Computed values

[the Bethe-Salpeter equation (on r2SCAN's bands)] monoclinic SrSeO4 (space group P21/c): BSE-calculated electron–hole binding energy of the lowest-lying spin-singlet exciton = 1.637 eV, ΔEST = 529.7 meV, lowest bright exciton oscillator strength for optimally polarised light = 0.8 per nm³, total oscillator strength f_tot of the first bright exciton = 0.28 per nm³, E(first non-dark singlet) − E(S1) = 1035 meV, splitting between the lowest singlet and the lowest bright exciton = 1035 meV
[the Bethe-Salpeter equation (on r2SCAN's bands)] Na2SnS2 (space group Pnma): BSE-calculated electron–hole binding energy of the lowest-lying spin-singlet exciton = 0.190 eV, ΔEST = 61.5 meV, E(first non-dark singlet) − E(S1) = 51 meV, splitting between the lowest singlet and the lowest bright exciton = 51 meV
[the Bethe-Salpeter equation (on r2SCAN's bands)] tetragonal NaAlH4: BSE-calculated electron–hole binding energy of the lowest-lying spin-singlet exciton = 0.865 eV, ΔEST = 410.0 meV, lowest bright exciton oscillator strength for optimally polarised light = 6.5 per nm³, total oscillator strength f_tot of the first bright exciton = 2.15 per nm³, E(first non-dark singlet) − E(S1) = 84 meV, splitting between the lowest singlet and the lowest bright exciton = 84 meV
[the Bethe-Salpeter equation (on r2SCAN's bands)] orthorhombic Cd3Zr2O7 (space group Cmc21): BSE-calculated electron–hole binding energy of the lowest-lying spin-singlet exciton = 0.216 eV, ΔEST = 20.1 meV, E(first non-dark singlet) − E(S1) = 109 meV, splitting between the lowest singlet and the lowest bright exciton = 139 meV
[the Bethe-Salpeter equation (on r2SCAN's bands)] monoclinic ZnWO4: BSE-calculated electron–hole binding energy of the lowest-lying spin-singlet exciton = 0.512 eV, ΔEST = 221.4 meV, lowest bright exciton oscillator strength for optimally polarised light = 1.6 per nm³, total oscillator strength f_tot of the first bright exciton = 0.54 per nm³, E(first non-dark singlet) − E(S1) = 0.000 meV, splitting between the lowest singlet and the lowest bright exciton = 0.000 meV
[the Bethe-Salpeter equation (on r2SCAN's bands)] moganite (SiO2) (space group C2/c): BSE-calculated electron–hole binding energy of the lowest-lying spin-singlet exciton = 1.052 eV, ΔEST = 228.3 meV, lowest bright exciton oscillator strength for optimally polarised light = 0.46 per nm³, total oscillator strength f_tot of the first bright exciton = 0.15 per nm³, E(first non-dark singlet) − E(S1) = 85 meV, splitting between the lowest singlet and the lowest bright exciton = 558 meV [measured: SiO2 (α-quartz, P3121): exciton binding energy = 0.6 eV (single crystal, approximate, absorption edge minus first exciton peak)]
[the Bethe-Salpeter equation (on r2SCAN's bands)] cubic Tl3NbS4 (space group I-43m): BSE-calculated electron–hole binding energy of the lowest-lying spin-singlet exciton = 0.214 eV, ΔEST = 186.5 meV, lowest bright exciton oscillator strength for optimally polarised light = 0.8 per nm³, total oscillator strength f_tot of the first bright exciton = 0.80 per nm³, E(first non-dark singlet) − E(S1) = 0.000 meV, splitting between the lowest singlet and the lowest bright exciton = 0.000 meV
[the Bethe-Salpeter equation (on r2SCAN's bands)] Cs2MgH4 (space group Pnma): BSE-calculated electron–hole binding energy of the lowest-lying spin-singlet exciton = 1.087 eV, ΔEST = 312.7 meV, lowest bright exciton oscillator strength for optimally polarised light = 2.4 per nm³, total oscillator strength f_tot of the first bright exciton = 0.80 per nm³, E(first non-dark singlet) − E(S1) = 58 meV, splitting between the lowest singlet and the lowest bright exciton = 58 meV
[the Bethe-Salpeter equation (on r2SCAN's bands)] orthorhombic LiClO4 (space group Cmcm): BSE-calculated electron–hole binding energy of the lowest-lying spin-singlet exciton = 2.824 eV, ΔEST = 764.9 meV, lowest bright exciton oscillator strength for optimally polarised light = 4.5 per nm³, total oscillator strength f_tot of the first bright exciton = 1.49 per nm³, E(first non-dark singlet) − E(S1) = 3 meV, splitting between the lowest singlet and the lowest bright exciton = 1207 meV
[the Bethe-Salpeter equation (on r2SCAN's bands)] orthorhombic NaSi2N3 (space group Cmc21): BSE-calculated electron–hole binding energy of the lowest-lying spin-singlet exciton = 0.367 eV, E(first non-dark singlet) − E(S1) = 0.000 meV
[the Bethe-Salpeter equation (on r2SCAN's bands)] BaSn3O4 (space group P-62c): BSE-calculated electron–hole binding energy of the lowest-lying spin-singlet exciton = 0.192 eV, splitting between the lowest singlet and the lowest bright exciton = 0.000 meV, E(first non-dark singlet) − E(S1) = 0.000 meV, total oscillator strength f_tot of the first bright exciton = 0.53 per nm³, lowest bright exciton oscillator strength for optimally polarised light = 0.8 per nm³, ΔEST = 102.4 meV
[the Bethe-Salpeter equation (on r2SCAN's bands)] trigonal HgAsO3 (space group P-31m): BSE-calculated electron–hole binding energy of the lowest-lying spin-singlet exciton = 0.186 eV, lowest bright exciton oscillator strength for optimally polarised light = 1.5 per nm³, total oscillator strength f_tot of the first bright exciton = 0.49 per nm³, E(first non-dark singlet) − E(S1) = 0.000 meV, splitting between the lowest singlet and the lowest bright exciton = 0.000 meV
[the Bethe-Salpeter equation (on r2SCAN's bands)] tetragonal CdBeS2 (space group I-42d): BSE-calculated electron–hole binding energy of the lowest-lying spin-singlet exciton = 0.116 eV, splitting between the lowest singlet and the lowest bright exciton = 0.000 meV, E(first non-dark singlet) − E(S1) = 0.000 meV, total oscillator strength f_tot of the first bright exciton = 0.23 per nm³, lowest bright exciton oscillator strength for optimally polarised light = 0.7 per nm³, ΔEST = 8.9 meV
[the Bethe-Salpeter equation (on r2SCAN's bands)] wolframite-type ScTaO4: BSE-calculated electron–hole binding energy of the lowest-lying spin-singlet exciton = 0.872 eV, ΔEST = 104.0 meV, E(first non-dark singlet) − E(S1) = 111 meV, splitting between the lowest singlet and the lowest bright exciton = 176 meV
[the Bethe-Salpeter equation (on r2SCAN's bands)] monoclinic Tm(SeO3)F (space group P21/c): BSE-calculated electron–hole binding energy of the lowest-lying spin-singlet exciton = 1.356 eV, ΔEST = 925.2 meV, lowest bright exciton oscillator strength for optimally polarised light = 4.5 per nm³, total oscillator strength f_tot of the first bright exciton = 1.50 per nm³, E(first non-dark singlet) − E(S1) = 12 meV, splitting between the lowest singlet and the lowest bright exciton = 12 meV
[the Bethe-Salpeter equation (on r2SCAN's bands)] hexagonal Cs6MgS4 (space group P63mc): BSE-calculated electron–hole binding energy of the lowest-lying spin-singlet exciton = 0.437 eV, ΔEST = 20.5 meV, E(first non-dark singlet) − E(S1) = 247 meV
[the Bethe-Salpeter equation (on r2SCAN's bands)] Cs3MgH5 (space group I4/mcm): BSE-calculated electron–hole binding energy of the lowest-lying spin-singlet exciton = 0.534 eV, E(first non-dark singlet) − E(S1) = 52 meV
[the Bethe-Salpeter equation (on r2SCAN's bands)] tetragonal Hf2TiO6 (space group P42/mnm): BSE-calculated electron–hole binding energy of the lowest-lying spin-singlet exciton = 0.701 eV, ΔEST = 78.2 meV, splitting between the lowest singlet and the lowest bright exciton = 435 meV
[the Bethe-Salpeter equation (on r2SCAN's bands)] SrSeO3 (space group Pnma): BSE-calculated electron–hole binding energy of the lowest-lying spin-singlet exciton = 1.269 eV, ΔEST = 810.3 meV, lowest bright exciton oscillator strength for optimally polarised light = 3.1 per nm³, total oscillator strength f_tot of the first bright exciton = 1.04 per nm³, E(first non-dark singlet) − E(S1) = 0.000 meV, splitting between the lowest singlet and the lowest bright exciton = 0.000 meV
[the Bethe-Salpeter equation (on r2SCAN's bands)] Hf3SiO8 (space group P-43m): BSE-calculated electron–hole binding energy of the lowest-lying spin-singlet exciton = 0.839 eV, ΔEST = 32.2 meV, lowest bright exciton oscillator strength for optimally polarised light = 0.249 per nm³, total oscillator strength f_tot of the first bright exciton = 0.25 per nm³, E(first non-dark singlet) − E(S1) = 28 meV, splitting between the lowest singlet and the lowest bright exciton = 28 meV
[the Bethe-Salpeter equation (on r2SCAN's bands)] orthorhombic Sr2Al6O11 (space group Pnnm): BSE-calculated electron–hole binding energy of the lowest-lying spin-singlet exciton = 0.543 eV, ΔEST = 35.2 meV, E(first non-dark singlet) − E(S1) = 0.000 meV, splitting between the lowest singlet and the lowest bright exciton = 284 meV
[the Bethe-Salpeter equation (on r2SCAN's bands)] Cs2AgBiCl6 double perovskite (space group Fm-3m): BSE-calculated electron–hole binding energy of the lowest-lying spin-singlet exciton = 0.671 eV, ΔEST = 157.8 meV, lowest bright exciton oscillator strength for optimally polarised light = 4.5 per nm³, total oscillator strength f_tot of the first bright exciton = 4.54 per nm³, E(first non-dark singlet) − E(S1) = 148 meV, splitting between the lowest singlet and the lowest bright exciton = 148 meV
[the Bethe-Salpeter equation (on r2SCAN's bands)] TmRhO3 (space group Pnma): BSE-calculated electron–hole binding energy of the lowest-lying spin-singlet exciton = 0.477 eV, ΔEST = 336.0 meV, E(first non-dark singlet) − E(S1) = 437 meV
[the Bethe-Salpeter equation (on r2SCAN's bands)] monoclinic Al3BN4 (space group Cm): BSE-calculated electron–hole binding energy of the lowest-lying spin-singlet exciton = 0.312 eV, lowest bright exciton oscillator strength for optimally polarised light = 2.6 per nm³, total oscillator strength f_tot of the first bright exciton = 0.88 per nm³, E(first non-dark singlet) − E(S1) = 0.000 meV, splitting between the lowest singlet and the lowest bright exciton = 0.000 meV
[the Bethe-Salpeter equation (on r2SCAN's bands)] SrNdAlO4 (space group I4mm): BSE-calculated electron–hole binding energy of the lowest-lying spin-singlet exciton = 0.394 eV, ΔEST = 17.8 meV, lowest bright exciton oscillator strength for optimally polarised light = 0.3 per nm³, total oscillator strength f_tot of the first bright exciton = 0.18 per nm³, E(first non-dark singlet) − E(S1) = 0.000 meV, splitting between the lowest singlet and the lowest bright exciton = 0.000 meV
[the Bethe-Salpeter equation (on r2SCAN's bands)] Ca4Al6O13 (space group I-43m): BSE-calculated electron–hole binding energy of the lowest-lying spin-singlet exciton = 1.170 eV, ΔEST = 247.9 meV, lowest bright exciton oscillator strength for optimally polarised light = 0.82 per nm³, total oscillator strength f_tot of the first bright exciton = 0.82 per nm³, E(first non-dark singlet) − E(S1) = 0.000 meV, splitting between the lowest singlet and the lowest bright exciton = 0.000 meV
[the Bethe-Salpeter equation (on r2SCAN's bands)] olivine-type Ca2GeS4: BSE-calculated electron–hole binding energy of the lowest-lying spin-singlet exciton = 0.657 eV, ΔEST = 198.3 meV, lowest bright exciton oscillator strength for optimally polarised light = 0.4 per nm³, total oscillator strength f_tot of the first bright exciton = 0.14 per nm³, E(first non-dark singlet) − E(S1) = 0.000 meV, splitting between the lowest singlet and the lowest bright exciton = 352 meV
[the Bethe-Salpeter equation (on r2SCAN's bands)] rhombohedral Sr2Hf7O16 (space group R-3): BSE-calculated electron–hole binding energy of the lowest-lying spin-singlet exciton = 0.924 eV, ΔEST = 36.3 meV, lowest bright exciton oscillator strength for optimally polarised light = 0.217 per nm³, total oscillator strength f_tot of the first bright exciton = 0.14 per nm³, E(first non-dark singlet) − E(S1) = 37 meV, splitting between the lowest singlet and the lowest bright exciton = 37 meV